First-principles data

Q: What does PET-OMat-S (machine-learned potential) give for Sc$_4$InAlN$_6$ in Amm2?
A: The min. optical phonon freq. at Γ (imag. as negative) is -146.7 cm-1.

Q: What does DFT (LDA) give for HfZrS$_2$Te$_2$ in P-3m1?
A: The min. optical phonon freq. at Γ (imag. as negative) is 34.17 cm-1.

Task: estimate the PET-OMat-S (machine-learned potential) result for barium molybdate (BaMoO$_4$) in I4$_1$/amd.
Answer: min. optical phonon freq. at Γ (imag. as negative) 57.77 cm-1, κ$_l$,avg (300 K) 2.605 W m⁻¹ K⁻¹, κ$_L$ perpendicular to c at 300 K 1.967 W m⁻¹ K⁻¹, κ$_L$ along the c axis at 300 K 3.882 W m⁻¹ K⁻¹ and direction-averaged lattice contribution to the thermal conductivity at 300 K with every element isotopically pure 2.621 W m⁻¹ K⁻¹

Task: estimate the DFT-r2SCAN result for CuNb$_2$Sb$_3$ in P-4m2 (+0.75% uniaxial strain along [001]).
Answer: min. optical phonon freq. at Γ (imag. as negative) 89.79 cm-1

Q: What does PET-OMat-S+D3(BJ) (machine-learned potential) give for CuAlCOCl$_4$ in P-1?
A: The min. optical phonon freq. at Γ (imag. as negative) is 35.16 cm-1.

Task: estimate the DFT-PBEsol result for InRbCs$_2$F$_6$ in R$\bar{3}$.
Answer: min. optical phonon freq. at Γ (imag. as negative) 19.52 cm-1, mean high-frequency relative permittivity 2.295, long-wavelength index of refraction (isotropic average) 1.515 and double refraction (n$_e$ − n$_o$) -0.001

Q: What does DFT-r2SCAN give for YAgSn$_2$S$_4$ in P2/m (+2% uniaxial strain along [001], other dimensions held)?
A: The min. optical phonon freq. at Γ (imag. as negative) is -64.00 cm-1.

Q: What does HISS give for Zr2GeC in R3m?
A: The min. optical phonon freq. at Γ (imag. as negative) is 103.1 cm-1.